Simulation summary

H_i in a-Al-Sn-Zn-O (Al:Sn:Zn = 1:2:4)
functional: HISS
remark: a learned potential made the glass; not checked against measurements; a larger cell would probably lower r2SCAN's barrier at some sites
site-to-site standard deviation of the minimum single-hop barrier from metal-bound H to a hydroxyl, q = -1: 0.44 eV

interstitial oxygen in low-density amorphous InGaZnO4 (5.53 g/cm³)
functional: HSE06 hybrid DFT
remark: a learned potential made the glass; not checked against measurements; it may sooner change its charge at some sites; a lower hop is often missed
standard deviation over sites of the lowest single-hop barrier (charge -2, the spare oxide ion moves on): 0.35 eV

F_O defect in a-Ga-Zn-O (Ga/Zn = 2/1)
functional: r2SCAN meta-GGA
remark: a learned potential made the glass; not checked against measurements; a lower hop is often missed; one hop doesn't show how mobile it is
std. dev. over sites of the minimum single-hop F migration energy, charge state +1: 0.36 eV

O vacancy occupied by a single H atom in amorphous In-Ga-Sn-O (In:Ga:Sn = 1:1:1)
functional: HISS
remark: a learned potential made the glass; not checked against measurements; in r2SCAN it would probably ionise first at some sites
site-to-site standard deviation of the minimum single-hop barrier from metal-bound H to a hydroxyl, q = +1: 0.59 eV

interstitial Cl in amorphous In-Ga-Zn oxide (In:Ga:Zn = 1:2:1)
functional: HSE06 hybrid DFT
remark: a learned potential made the glass; not checked against measurements; a lower hop is often missed; one hop doesn't show how mobile it is
std. dev. over sites of the minimum single-hop Cl migration energy, charge state -1: 0.94 eV

oxygen vacancy in amorphous indium–magnesium–zinc oxide (In:Mg:Zn atomic ratio 3:1:2)
functional: HSE06 hybrid DFT
remark: a learned potential made the glass; not checked against measurements
σ_sites of the minimum single-hop vacancy hopping barrier, q = +2: 0.31 eV

F on O's site in amorphous In-Ga-Zn oxide (In:Ga:Zn = 2:3:1)
functional: HSE06 hybrid DFT
remark: a learned potential made the glass; not checked against measurements; a lower hop is often missed; one hop doesn't show how mobile it is
std. dev. over sites of the minimum single-hop F migration energy, charge state +1: 0.60 eV

H_i in a-In-Si-O (In:Si = 5:1)
functional: HSE06 hybrid DFT
remark: a learned potential made the glass; not checked against measurements; only 6 of 18 sites gave a value; in r2SCAN it would probably ionise first at some sites; a larger cell would probably lower r2SCAN's barrier at some sites
site-to-site standard deviation of the minimum single-hop barrier from metal-bound H to a hydroxyl, q = -1: 0.42 eV

H_i in a-In-Ti-O (In:Ti = 5:1)
functional: HISS
remark: a learned potential made the glass; not checked against measurements
site-to-site standard deviation of the minimum single-hop proton migration barrier to another O, q = +1: 0.33 eV

V_O+H complex in a-InSnO with In:Sn = 9:1
functional: DD-PBE0
remark: a learned potential made the glass; not checked against measurements; in r2SCAN it would probably ionise first at most sites
site-to-site standard deviation of the minimum single-hop barrier from metal-bound H to a hydroxyl, q = +1: 0.24 eV
σ(E_a,min) over sites for a single metal-to-metal H hop, q = +1: 0.68 eV

H_i in a-In-W-Zn-O (In:W:Zn = 3:1:2)
functional: DD-PBE0
remark: a learned potential made the glass; not checked against measurements
site-to-site standard deviation of the minimum single-hop proton migration barrier to another O, q = +1: 0.29 eV
site-to-site standard deviation of the minimum single-hop barrier from metal-bound H to a hydroxyl, q = -1: 0.28 eV

fluorine substituting for oxygen in amorphous indium gallium zinc oxide (In:Ga:Zn = 1:4:1)
functional: HISS
remark: a learned potential made the glass; not checked against measurements; a lower hop is often missed; one hop doesn't show how mobile it is
std. dev. over sites of the minimum single-hop F migration energy, charge state +1: 0.66 eV

O_i in a-In-Ga-O (In:Ga = 2:1)
functional: DD-PBE0
remark: a learned potential made the glass; not checked against measurements; it may sooner change its charge at most sites; a lower hop is often missed
standard deviation over sites of the lowest single-hop barrier (charge 0, the O-O bond passes to another pair of O): 0.30 eV

F_i in a-In-Ga-Zn-O (In:Ga:Zn = 5:1:6)
functional: HSE06 (relaxed in HSE06)
remark: a learned potential made the glass; not checked against measurements; a lower hop is often missed; one hop doesn't show how mobile it is
std. dev. over sites of the minimum single-hop F migration energy, charge state -1: 0.49 eV

H_i in a-In-Mg-O (In:Mg = 5:1)
functional: HSE06 (relaxed in HSE06)
remark: a learned potential made the glass; not checked against measurements; in r2SCAN it would probably ionise first at some sites
σ(E_a,min) over sites for a single metal-to-metal H hop, q = -1: 0.47 eV

an O vacancy in amorphous In-Al-Zn oxide (In:Al:Zn = 3:1:2)
functional: DD-PBE0
remark: a learned potential made the glass; not checked against measurements
σ_sites of the minimum single-hop vacancy hopping barrier, q = +2: 0.23 eV